Computed values

| compound | case | method | remark | ΔE_conv [eV] |
|---|---|---|---|---|
| uncovered (110) surface of TiO2 in the rutile structure | reaction Ti* + 2 AlCl3(g) → [2 Al in Ti's place, with 2 Cl adsorbed]* + TiCl4(g) at a top Ti atom (originally bonded to 5 O), 1.15 nm² cell | ωB97M-V//r2SCAN+rVV10 | not checked against measurements; sensitive to the slab's thickness; the new atom lies far from the old one's site | -3.28 |
| (100)-oriented MgO with a clean surface | reaction Mg* + SnCl4(g) → [1 Sn in Mg's place, with 2 Cl adsorbed]* + MgCl2(g) at a top Mg atom (originally bonded to 5 O), 1.41 nm² cell | RPBE//r2SCAN+rVV10 | not checked against measurements | 0.70 |
| uncovered (110) surface of SnO2 in the rutile structure | reaction Sn* + 2 Ga(CH3)3(g) → [2 Ga in Sn's place, with 2 CH3 adsorbed]* + Sn(CH3)4(g) at a top Sn atom (originally bonded to 5 O), 1.29 nm² cell | HSE06-D3(BJ)//r2SCAN+rVV10 | not checked against measurements; a state may be metastable; sensitive to the slab's thickness | -4.16 |
| bare bixbyite Y2O3(111) | reaction Y* + WCl6(g) → [1 W in Y's place, with 3 Cl adsorbed]* + YCl3(g) at a top Y atom (originally bonded to 5 O), 1.94 nm² cell | rev-vdW-DF2//r2SCAN+rVV10 | not checked against measurements | -6.67 |
| (100)-oriented CoO with a clean surface | reaction Co* + Al(CH3)3(g) → [1 Al in Co's place, with 1 CH3 adsorbed]* + Co(CH3)2(g) at a top Co atom (originally bonded to 5 O), 1.42 nm² cell | HSE06-D3(BJ)//r2SCAN+rVV10 | not checked against measurements | -0.11 |
| (01-12)-oriented Cr2O3 with a clean surface | reaction Cr* + WF6(g) → [1 W in Cr's place, with 3 F adsorbed]* + CrF3(g) at a top Cr atom (originally bonded to 5 O), 1.32 nm² cell | r2SCAN+rVV10 | not checked against measurements | 0.39 |
| bare bixbyite In2O3(111) | reaction In* + SiCl4(g) → [1 Si in In's place, with 1 Cl adsorbed]* + InCl3(g) at a top In atom (originally bonded to 5 O), 1.78 nm² cell | r2SCAN+rVV10 | not checked against measurements | -1.85 |
| m-ZrO2(-111), clean surface | reaction Zr* + WCl6(g) → [1 W in Zr's place, with 2 Cl adsorbed]* + ZrCl4(g) at a top Zr atom (originally bonded to 6 O), 1.33 nm² cell | r2SCAN+rVV10 | not checked against measurements | -2.31 |
| (100)-oriented NiO with a clean surface | reaction Ni* + BBr3(g) → [1 B in Ni's place, with 1 Br adsorbed]* + NiBr2(g) at a top Ni atom (originally bonded to 5 O), 1.38 nm² cell | RPBE//r2SCAN+rVV10 | not checked against measurements | -1.21 |
| clean α-Al2O3(0001) surface | reaction Al* + BBr3(g) → [1 B in Al's place]* + AlBr3(g) at a top Al atom (originally bonded to 3 O), 1.37 nm² cell | ωB97M-V//r2SCAN+rVV10 | not checked against measurements | -2.03 |
| m-HfO2(-111), clean surface | reaction Hf* + 2 BF3(g) → [2 B in Hf's place, with 2 F adsorbed]* + HfF4(g) at a top Hf atom (originally bonded to 6 O), 1.31 nm² cell | ωB97M-V//r2SCAN+rVV10 | not checked against measurements | -1.95 |
| pristine wurtzite ZnO(10-10) | reaction Zn* + NbCl5(g) → [1 Nb in Zn's place, with 3 Cl adsorbed]* + ZnCl2(g) at a top Zn atom (originally bonded to 3 O), 1.34 nm² cell | ωB97M-V//r2SCAN+rVV10 | not checked against measurements | -4.48 |